1. bare Cu(111) against SiOCH (modelled by methylated amorphous SiO2 with 2.8 Si-CH3 and 1.4 OH per nm²), initial uptake of RuO4 after the inhibitor 1-hexyne (100 Pa; a full layer wherever it stays), precursor gas at 10 Pa: transition-state theory on optB88-vdW//r2SCAN+rVV10 (no better than guessing on published processes) (remark: r2SCAN+rVV10 missed its lab check on sticking probabilities; first steps on ideal surfaces, not a film's selectivity; one patch of a glass that a learned potential made; the limits are for a further step that takes 1 s or no time; the slab may have a lower form; this approach missed its lab check on selectivity; uptake on Cu(111) is rough; uptake on SiOCH may be too low) log10 uptake-rate ratio, Cu(111) over SiOCH, at 350 °C (lower bound) 2.1, upper bound for the uptake rate on Cu(111) relative to that on SiOCH, as log10, at 350 °C 3.8